| Crystal | Symmetry | Theory | Remark | Energy of formation [eV per atom] |
|---|---|---|---|---|
| tetragonal NbVCo3Cu3 | P-4m2, #115 | PBEsol | - | 0.06 |
| rhombohedral MgRuAs2 | R3m, #160 | PW91 | doubtful: it includes the strain energy of another functional's geometry | 0.03 |